First-principles data

crystal & space group & theory & remark & formation energy per atom [eV/atom] \\
\hline
BaCa₂Zn₃O₃S₃ & R3, No. 146 & r2SCAN meta-GGA & - & -2.05 \\
Ag₃NbS₃Se & R3m, No. 160 & r2SCAN meta-GGA & - & -0.57 \\
SnIn4Te7 & P-3m1 & rVV10 & - & -0.24 \\
Sr₂Cu₂ZrSe₅ & C2/m, No. 12 & DFT (PBEsol) & - & -1.29 \\
AuIn₂Ga & R3m, No. 160 & r2SCAN+SOC & - & -0.10 \\
TiS₃ & Cmcm, No. 63 & rev-vdW-DF2 & doubtful: it includes the strain energy of another functional's geometry & -1.17 \\
PdInAgCu & P4mm, No. 99 & HSE06 hybrid DFT & - & -0.17 \\
Ta₂Sn₂S₇Se & P3m1, No. 156 & r2SCAN+rVV10 & - & -0.85 \\
YGa₂AlN₄ & Pmm2, No. 25 & rVV10 & doubtful: it includes the strain energy of another functional's geometry & -0.92 \\
C₂INO & P-1, No. 2 & WC & doubtful: it includes the strain energy of another functional's geometry & 0.11 \\
Sn₂SiGe₂ & Imm2, No. 44 & HSE06 hybrid DFT & - & 0.10 \\
Sr₂AuAl & R3m, No. 160 & PET-OMat-S (machine-learned potential) & - & -0.48 \\
Mn₄Ru₂AlGa₅ & I4mm, No. 107 & DFT (PBEsol) & not the ground state; doubtful: it relaxed to a cell whose proportions differ from the given one's by over 8% & -0.19 \\
Sr₃Mg₂As₄ & C2/m, No. 12 & r2SCAN meta-GGA & - & -1.18 \\
CaAgP & P6₃/mmc, No. 194 & rMS-RPBEl & - & -0.73 \\
Fe₄Ga₄SiGe & C2/m, No. 12 & HSE06 hybrid DFT & not the ground state & -0.01 \\